Simulation summary

Sn on a lattice site in metallic rhodium (Fm-3m, no. 225) was studied in LAK + defect scattering theory, where its specific residual resistivity (dilute limit) equals 3.26 μΩ cm per at.%.
Within r²SCAN+rVV10, the reaction Ru* + CO(g) → Ru(CO)(g) at the added Ru atom (originally bonded to 3 Ru) on Ru(0001) (one adatom) (1.57 nm² cell) (remark: not checked against measurements) is found to have an overall reaction energy per atom removed of 2.44 eV.
the gas-phase ion-pair formation e⁻ + HCOOMe → OCH3⁻ + HCO⁺ + e⁻ (parent molecule: methyl formate) was studied in B2GP-PLYP-D3(BJ)//ωB97X-D3(BJ) (remark: not checked against measurements), where its 0 K thermochemical threshold energy equals 10.87 eV.
Bi replacing Pb in lead zirconate titanate 50/50 (R3m, no. 160) (on the 3a site with 9 O neighbours at a mean 2.77 Å) was studied in r²SCAN with HSE06 band edges + a polaron self-interaction correction (remark: spin-orbit coupling matters here, and is left out; a lower state may be missing; a charge may not be stable; the host's gap is unsure; the carriers probably lie mostly on the host's atoms; this method missed its lab check), where its (+1/0) CTL above the VBM equals 3.31 eV and its (+1/0) CTL below the CBM equals 0.57 eV.
PO on Ni/Si-terminated NiSi(111) was studied in rev-vdW-DF2 (remark: this method missed its lab check), where its ΔE_form with H2O, PH3 and H2 gases as the energy reference equals -1.74 eV.
An O atom (bonded to 1 In, 1 Ga and 2 Zn; 3.32 Å from the defect) at an O vacancy (charge 0; the missing O was bonded to 1 In and 3 Zn; nearest metals Zn at 1.6 Å, In at 1.7 Å, Zn at 1.8 Å, Zn at 2.8 Å and Zn at 3.3 Å) in InGaZnO4 in the amorphous phase was studied in LAK on r²SCAN geometries (remark: such values missed their lab check; a learned potential made the glass; includes a lasting rearrangement of the glass), where its ¹⁷O quadrupolar coupling constant C_Q equals -2.13 MHz.
PdHfGe (P2_1/m, no. 11) (r2SCAN structure, axes b < a < c) was studied in LAK + Boltzmann transport with a constant mean free path (remark: the same calculation in r2SCAN missed its lab check; so anisotropic that a polycrystal's value can lie far from the mean), where its direction-averaged ordinary low-field Hall coefficient RH at 295 K (negative for electrons) equals 10.2 ×10⁻¹⁰ m³/C.
Within RPBE//rev-vdW-DF2, the reaction MoCp2* + O* → Mo(cyclo[CCHCHCHCH])(Cp)* + OH* on Mo(110) is found to have an energy barrier measured from the isolated adsorbed reactants of 1.65 eV.
Within a collision-limit estimate on ωB97M(2)//PBE0-D3(BJ), the gas-phase reaction Fe(chd)(CO)3 → Fe(CO)3 + chd (chd: 1,3-cyclohexadiene) (remark: not checked against measurements; far from the other functionals) is found to have a common logarithm of an upper bound on the high-pressure-limit rate constant in s⁻¹ at 200 °C of -24.4, a common logarithm of an upper bound on the high-pressure-limit rate constant in s⁻¹ at 300 °C of -16.4 and a common logarithm of an upper bound on the high-pressure-limit rate constant in s⁻¹ at 400 °C of -10.8.
a pair of neutral Xe and Ir atoms in vacuum (lowest electronic state found, classical scattering by the repulsive part of the potential, by centre-of-mass energy) was studied in scalar-relativistic PBE0 (remark: not checked against measurements), where its momentum-transport cross section for collisions at 100 eV equals 5.78 Å², its momentum-transport cross section for collisions at 300 eV equals 3.84 Å², its momentum-transport cross section for collisions at 1000 eV equals 2.23 Å² and its momentum-transport cross section for collisions at 3000 eV equals 1.25 Å².
Within ωB97M-V//ωB97X-D3(BJ), the gas-phase dissociation GeHI → GeI + H (remark: not checked against measurements) is found to have a dissociation energy at 0 K of 2.73 eV.
Within HSE06 on r²SCAN+rVV10 geometries, rock-salt MgO with 4 Be for Mg in 16 formula units (one quasi-random cell, (111) film at +2% biaxial strain, space group P1) (remark: not checked against measurements; for one orientation of the dopants) is found to have a computed band gap of 6.2 eV.
an O vacancy in a stack of orthorhombic Hf0.5Zr0.5O2 between W(001) electrodes with 6.0 more O per nm² (6.5 Å from the electrode's outer plane at interface 2, in the orthorhombic Hf0.5Zr0.5O2, at a site bonded to 1 Hf + 2 Zr, 7.5×10¹³ per cm²) was studied in HSE06 hybrid DFT (remark: one site in one model), where its defect charge state with EF aligned to the electrode Fermi level equals 2 e, its defect-to-electrode electron transfer (Bader charge analysis) equals 0.83 and its minimum distance across the vacancy between its Hf and Zr neighbors equals 3.78 Å.
Within r²SCAN+rVV10, the reaction O-SiMe2(NMe2)* → O-SiHMe2* + MeN=CH2 (β-hydride elimination; following O-H* + SiMe2(NMe2)2 → O-SiMe2(NMe2)* + HNMe2; the grafted Si is bonded to one O of the surface) on low-cristobalite SiO2(101) with 4.9 single silanol groups per square nanometre (1.63 nm² cell) is found to have an interatomic distance of the newly created Si-H bond in the reaction product of 1.49 Å.
Within r²SCAN+rVV10, a vacuum-separated ZrO2 (100) slab containing 8 cation planes and constructed from the tetragonal structure (space group P42/nmc) (indexed on a 3.6 × 3.6 × 5.2 Å cell, with 5 H2O taken up on each face per 37 Å² cell) (remark: not checked against measurements) is found to have an average net cation charge from Bader analysis in cation layer 1 from the surface, mean of both surfaces of 2.68 e, an average net cation charge from Bader analysis in cation layer 2 from the surface, mean of both surfaces of 2.70 e, an average net cation charge from Bader analysis in cation layer 3 from the surface, mean of both surfaces of 2.69 e and an average net cation charge from Bader analysis in cation layer 4 from the surface, mean of both surfaces of 2.69 e.
Within B2GP-PLYP-D3(BJ)//ωB97X-D3(BJ), IrHF⁺ formation from gas-phase IrH2F (e⁻ + IrH2F → IrHF⁺ + H + 2e⁻) (remark: not checked against measurements) is found to have a 0 K thermochemical threshold energy of 12.53 eV.